Calculated properties

lithium monophosphide (P2_1/c) | r²SCAN | shortest P–P distance 2.21 Å | shortest Li–P distance 2.57 Å
magnesium tantalate (Pbcn) | r²SCAN | shortest Ta–O distance 1.81 Å | shortest Mg–O distance 2.07 Å
InCr4S8 (F-43m) | r²SCAN | shortest Cr–S distance 2.35 Å | shortest In–S distance 2.44 Å
BaMn(PO4)F2 (P2_1/c) | r²SCAN+U | shortest P–O distance 1.52 Å | shortest Mn–F distance 1.87 Å | shortest Mn–O distance 1.87 Å | shortest Ba–F distance 2.61 Å
SrZn2Ti2O7 (Imm2) | r²SCAN | shortest Ti–O distance 1.79 Å | shortest Zn–O distance 2.00 Å | shortest Sr–O distance 2.51 Å
Mg4TeSe2S (P-4m2) | r²SCAN+rVV10 | shortest Mg–S distance 2.48 Å | shortest Mg–Se distance 2.57 Å | shortest Mg–Te distance 2.74 Å
galena (lead sulphide) | r²SCAN+rVV10 | shortest Pb–S distance 2.97 Å
Pd3Te2 (Cmcm) | r²SCAN | shortest Pd–Te distance 2.66 Å